When a Fe atom occupying a Bi lattice site in rhombohedral bismuth selenide (R-3m) is calculated with r2SCAN+rVV10 with HSE06 band edges (remark: spin-orbit coupling matters here, and is left out; less sure for a partly filled d or f shell; this method missed its lab check), the acceptor ionization energy (0/-1) is 0.61 eV and the (0/-1) charge transition level below the CBM is 0.20 eV. When a pair made of a Cl atom occupying a C lattice site and a C antisite on the Si site in 4H-silicon carbide (P63mc) (hk configuration, C(h) and Si(k) sites, total magnetic moment 0 μ_B for q = +1 and 1 μ_B for q = 0) is calculated with DFT (r2SCAN) (remark: depends on the cell's size; from an extrapolated curve; such barriers missed their lab check, and real ones can be far lower), the classical barrier for electron capture at charge state +1 (configuration-coordinate diagram) is 0.01 eV, the Marcus-theory energy barrier to electron capture, initial charge +1 is 0.01 eV and the Marcus barrier for hole capture in charge state 0 is 0.92 eV.